First-principles data

LAK ΔSCF on r²SCAN geometries predicts that an In atom (neighbours O at 2.06, 2.07 and 2.10 Å; H at 1.72 Å; nearest metal Ga at 2.89 Å; 1.72 Å from the defect) at interstitial H (charge -1; as H on metal; nearest metals In at 1.7 Å, In at 2.3 Å, Ga at 3.0 Å, In at 3.1 Å and Ga at 3.1 Å) in a-InGaO (In:Ga = 1:2) (remark: not checked against measurements; a learned potential made the glass; usually not the lowest form at this charge; without the cell's charged background, about 0.2 eV higher per unit of positive charge) has a core-level In 3d binding-energy shift (relative to its element's mean in the defect-free film) of 0.14 eV.
PBEsol predicts that the band of the rock of CH3 bonded to Si (the highest in wavenumber of 3 such; 3 modes per cell) at the reacting site after the step SiMe3(NMe2) → SiMe3* + NMe2* on bare β-Ga2O3(010) (1.4 nm² cell) (remark: not checked against measurements; the product may have lower forms; rough, from few k-points) has an infrared intensity (per cell, summed over both in-plane directions) of 470 km/mol.
r²SCAN + T-matrix and Boltzmann transport predicts that Ti_Al in wurtzite AlN (1 × 10^20 defects per cm^3, each with charge -1 and 2 unpaired electrons, no phonon scattering by free carriers) (remark: this method missed its lab check on dopants that give free carriers; the defect's scattering is probably a little low; leaves out scattering by the defect's spin or reorientation) has a mean phonon-defect scattering rate (2 THz) of 0.83 ns⁻¹, a mean phonon-defect scattering rate (3 THz) of 15 ns⁻¹, a mean phonon-defect scattering rate (4 THz) of 130 ns⁻¹, a mean phonon-defect scattering rate (6 THz) of 170 ns⁻¹, a mean phonon-defect scattering rate (8 THz) of 100 ns⁻¹ and a mean phonon-defect scattering rate (12 THz) of 94 ns⁻¹.
r²SCAN+rVV10 predicts that the etch step (*Ge)(*GeH)2Ge• + CH2F2(g) → (*Ge)(*GeH)2GeF + CH2F(g) (the dangling bond taking F from CH2F2) on (110) surface of germanium with every outermost atom terminated by a single hydrogen atom (simulation cell of 1.36 nm²) (remark: its k-points omit Γ, so the gap may be too wide) has a highest occupied level of the slab (before the step, relative to vacuum) of -4.88 eV, a lowest unoccupied level of the slab (before the step, relative to vacuum) of -4.07 eV and a highest occupied level of the slab (after the step, with any gaseous product gone, relative to vacuum) of -5.18 eV.
rev-vdW-DF2 gives the reaction SiCl* → Cl* + Si* on Ni-terminated δ-Ni2Si(100) (axes b < a < c) precovered with 3.8 SiCl per nm² (in-plane cell area 1.05 nm²) (remark: not checked against measurements) a reaction energy (each species adsorbed separately) of 0.13 eV.
ωB97M-V/C-PCM//B3LYP-D4 predicts that the aqueous cleavage of the Ga-N bond of Ga(NH2)2(NH3)-NHGa(NH2)2(NH3) (a cluster model of GaN) by H2O2 (keeping its O-O bond) (3 additional explicit H₂O, etchant at 1 mol L⁻¹, path starting with binding of the new group at the metal center) (remark: this method missed its lab check; includes the metal's uptake of water; the metal may hold too few waters; forms with a further bridge, which can be much lower, were left out) has a Gibbs energy of the reactant complex relative to the separated reactants (25 °C) of -97.0 kJ/mol, a Gibbs energy of the first transition state relative to the separated reactants (Ga-O forms, 25 °C) of -64.8 kJ/mol, a Gibbs energy of the intermediate relative to the separated reactants (with the bond whole and a new group other than water on the metal, 25 °C) of -93.6 kJ/mol, a Gibbs energy of the second transition state relative to the separated reactants (Ga-N breaks, 25 °C) of -61.1 kJ/mol and a Gibbs energy of the product complex relative to the separated reactants (25 °C) of -113.8 kJ/mol.
r2SCAN predicts that Si_Al in MgAl2O4 spinel (space group Fd-3m) (remark: this charge state isn't settled) has a distance from the Si atom to its nearest neighbour, O (charge 0) of 1.77 Å and a displacement of the Si atom from the lattice site (charge 0) of 0.10 Å.
HSE06 gives a Sc_Hf-Y_Hf pair in ordered Hf0.5Zr0.5O2 (space group Pc) (polar orthorhombic phase, Hf and Zr in alternate (001) planes, charge -1, spin 1/2, about C1 symmetry, nucleus: O with 1 Hf at 2.08 Å, 1 Sc at 2.19 Å, 1 Zr at 2.22 Å and 1 O at 2.33 Å, 2.33 Å from the atom with the most spin) (remark: this charge is never the stable one) a principal ¹⁷O hyperfine value (smallest in size) of 7.35 MHz, a principal ¹⁷O hyperfine value (middle in size) of 8.73 MHz, a principal ¹⁷O hyperfine value (largest in size) of -186 MHz and a core-polarization part of the isotropic ¹⁷O hyperfine coupling of 55.7 MHz.
rev-vdW-DF2 gives the reaction Si3H8* → SiH3SiH2* + SiH3* on Si-terminated PtSi(011) (axes b < a < c) precovered with 3.8 CH2CHCH2 per nm² (in-plane cell area 1.58 nm²) (remark: not checked against measurements) a reaction energy (each species adsorbed separately) of -0.77 eV.
rev-vdW-DF2//r²SCAN+rVV10 gives the reaction H2O(g) → O(surface) + H2(g) on initially bare Si0.5Ge0.5(100), with buckled dimers (p(2×2)), after adsorbing 0.8 O per nm² (1.23 nm² cell) (remark: r2SCAN+rVV10 missed its lab check on metals; a rebuilt layer, which a real surface needn't reach; one random arrangement of the alloy) a mean reaction energy (from zero up to this coverage) of -1.24 eV.
PBE0-D3(BJ)//ωB97X-D3(BJ) gives TiHF3 + SiH4 → TiH2F2 + SiH3F (gas-phase ligand exchange) (remark: not checked against measurements; the saddle lies below the separated products) an activation enthalpy at 298 K (from separated reactants, singlet path) of 82.0 kJ/mol.
PW6B95-D3(BJ)//ωB97X-D3(BJ) gives the gas-phase protolysis RuOF3I + HI → RuOF2I2 + HF (remark: the same calculation in ωB97M-V missed its lab check on transition metals' reaction enthalpies) a reaction enthalpy at 298 K of -86.2 kJ/mol.